Simulation summary

With ωB97M-V//ωB97X-D3(BJ), we obtain for the gas-phase DI channel e⁻ + TaHCl3 → 2e⁻ + TaHCl2⁺ + Cl (remark: not checked against measurements) a thermodynamic threshold energy at 0 K of 12.43 eV.
Calculations on the gas-phase dissociative electron attachment e⁻ + Ti(OEt) → Ti + OEt⁻ with ωB97M-V//ωB97X-D3(BJ) (remark: not checked against measurements; a ground state's spin is unsure) yield a thermodynamic threshold energy at 0 K of 2.22 eV.
With CCSD(T)//ωB97X-D3(BJ), we obtain for dissociative electron attachment to gas-phase Zr(O)H2 yielding ZrH2⁻ + O (remark: not checked against measurements; some of this molecule's thresholds have a large triples correction) a thermodynamic threshold energy at 0 K of 7.23 eV.
Calculations on the gas-phase EI fragmentation pathway Pt(CO)2(NH3) + e⁻ → [Pt(CO)2]⁺ + NH3 + 2e⁻ with r²SCAN-D4//ωB97X-D3(BJ) (remark: not checked against measurements) yield a thermodynamic threshold energy at 0 K of 9.89 eV.